Calculated properties

Within DFT (r2SCAN), tetragonal PbSSe₄Zn₄ in I4̄m2, No. 119 is found to have a mh* (harmonic average over directions) of 0.806 mₑ. Within mBEEF, trigonal F₆KLiPd in P312, No. 149 (remark: doubtful) is found to have a mh* (harmonic average over directions) of 7.244 mₑ.